First-principles data

| crystal | space group | case | functional | remark | top optical phonon [cm-1] |
|---|---|---|---|---|---|
| Pd5AgTe | P4/mmm | - | HISS | without LO-TO splitting | 216 |
| CoCu8 | I4/mmm, No. 139 | - | EAM (force field) | without LO-TO splitting | 246 |
| BaSrCa2P2O | I4mm, No. 107 | ε_[001] = +1%, uniaxial | HISS | without LO-TO splitting | 401 |
| Mo2Si | I4/mcm, No. 140 | using the Ta2Si cell parameters | HSE06 | without LO-TO splitting | 399 |
| PbHg4S4Se | R3m, No. 160 | using the CdHg4S4Se cell parameters | PBEsol | without LO-TO splitting | 276 |
| Co2Pt2NiAl | P4mm, No. 99 | - | PBEsol | without LO-TO splitting | 331 |
| Ti2NiAl3 | R-3m, No. 166 | - | HSE06 | doubtful: a missing or small moment may come from starting with too little spin, or none; without LO-TO splitting | 538 |
| NiCo2Ge2 | P3m1, No. 156 | - | HSE06 | without LO-TO splitting | 364 |
| AcZn2PN4 | I-42m, No. 121 | (100)-plane biaxial strain: +2.25% | r2SCAN | without LO-TO splitting | 840 |
| RbVBr6 | C2/m | on the lattice of CsVBr6 | PET-OMat-S (machine-learned potential) | without LO-TO splitting | 231 |
| CaIn2O4 | Fd-3m, No. 227 | biaxially strained by -3.6% in the (001) plane, cell otherwise fixed | SevenNet-0 (machine-learned potential) | without LO-TO splitting | 597 |
| 2H-YCuO2 | P63/mmc | -0.8% uniaxial strain along [0001] | PBEsol | without LO-TO splitting | 740 |